Simulation summary

Compound & Symmetry & Functional & Remark & Result \\
\hline
monoclinic CsAl$_{5}$S$_{8}$ & C2/m & PBEsol & - & E$_{f}$ -1.18 eV/atom \\
monoclinic calcium disulfide (CaS$_{2}$) & C2/c & LDA & doubtful & hole effective mass m$_{h}$* harmonically averaged over directions 0.972 m0 \\